First-principles data

| Compound | Symmetry | Case | Functional | Result |
|---|---|---|---|---|
| (100)-oriented LiMgBN2 surface | I-4m2 | 3.8 Å thin film | HSEsol | computed smallest direct gap 3.841 eV |
| TaWC | P-3m1 | niobium on the tantalum site (site 2 of 2), 6.25% Nb-doped | LDA | density of states within about 0.4 eV of the Fermi level 0.358 states/eV per atom |